Simulation summary

## trigonal YPd3In2 [#164]
r²SCAN results
resistivity times mean free path along worst axis: 20.2 ×10⁻¹⁶ Ω m²

## tetragonal Ni4Pt5Zn [#123]
r²SCAN results
remark: metallic, and in good metals electrons carry most of the heat
bulk over shear modulus: 2.42
longitudinal sound speed: 4.65 km/s
transverse sound speed: 2.40 km/s
mean sound speed: 2.69 km/s
Debye temperature: 338 K
minimum lattice thermal conductivity: 0.94 W/(m K)

## tetragonal ThRu4B4 [#142]
r²SCAN results
plasma frequency: 1.44 eV
rms Fermi velocity: 2.71 ×10⁵ m/s
resistivity times mean free path: 76.2 ×10⁻¹⁶ Ω m²
lowest plasma frequency: 1.24 eV
highest plasma frequency: 1.76 eV
resistivity times mean free path along best axis: 64.1 ×10⁻¹⁶ Ω m²

## cubic NbFeIrZn [#216]
r²SCAN results
formation energy: -0.28 eV per atom